| compound | space group | functional | DOS within ~0.2 eV of E$_F$ [states/eV per atom] | largest local spin magnetic moment μ$_{spin}$ [μB] | magnitude of the largest atomic orbital magnetic moment [μB] |
|---|---|---|---|---|---|
| Ru2Si3 | I4/mmm | PBEsol+SOC | 0.772 | 0.316 | 0.006 |